{"formula": "α-quartz SiO2", "sg": "P3221", "case": "vacancy of O next to a vacancy of Si, charge +1, spin 1/2, about C1 symmetry, nucleus: Si with 4 O at 1.57 to 1.90 Å, 1.9 Å from the atom with the most spin", "xc": "r2SCAN on HSE06 geometries", "remark": "this charge is never the stable one; the isotropic part lacks core polarization", "²⁹Si a_iso [MHz]": 13.0, "²⁹Si anisotropic HFCC A_aniso (A∥ = A_iso + 2A_aniso) [MHz]": -0.83}